Crystal; System; Theory; Remark; Result
dissociation of adsorbed SiHF into SiF* and H* on Si-terminated NbSi2(10-12); -; rev-vdW-DF2; "not checked against measurements; the surface itself rearranges"; reaction energy at infinite separation of the adsorbed species -0.37 eV
TaI* → Ta* + I* on Al-terminated Al3Ta(110); -; rev-vdW-DF2; this method missed its lab check; intrinsic activation energy of the surface step, from the adsorbed reactant 0.85 eV
a-InZnO (In:Zn = 1:1); "O atom (bonded to 3 In and 1 Zn; 2.04 Å from the defect) at interstitial H (charge -1; as a hydroxyl; nearest metals In at 2.6 Å, In at 2.6 Å, Zn at 2.7 Å, In at 2.7 Å and Zn at 2.7 Å)"; LAK on r2SCAN geometries; "such values missed their lab check; a learned potential made the glass; the structure isn't a minimum in HSE06; it may ionize in a larger cell; metals trap two of the electrons, and in HSE06 such forms are almost never as stable as charge +1; includes a lasting rearrangement of the glass"; ¹⁷O quadrupolar coupling constant C_Q 4.14 MHz
m-HfO2 (space group P21/c) with substitutional Ta at 3.12% of cation sites and N at 1.56% of anion sites; fully relaxed, single Hf31TaO63N SQS; r2SCAN+rVV10; not checked against measurements; relative energy with respect to the ferroelectric Pca2_1 phase -48.2 meV per formula unit